DFT results

| formula | system | theory | Δz of NH₄ at 6.75 fs [Å] | Δz of NH₄ at 13.7 fs [Å] | Δz of NH₄ at 20.83 fs [Å] | Δz of NH₄ at 28.29 fs [Å] | Δz of NH₄ at 35.23 fs [Å] |
|---|---|---|---|---|---|---|---|
| β-Si3N4(0001) with 6.0 NH2 and 6.0 NH per nm², then modified (added HCl: 2.7 per nm²) | recoil ejection of NH4 from the surface, kick along the outward normal to the group NH4 as a whole, which has no covalent bonds to the surface and whose N lies 1.01 Å below the highest atom, 1.50 nm² cell at 0 K, one trajectory after a recoil of 5.961 eV | r2SCAN molecular dynamics | 0.54 | 1.07 | 1.58 | 2.08 | 2.53 |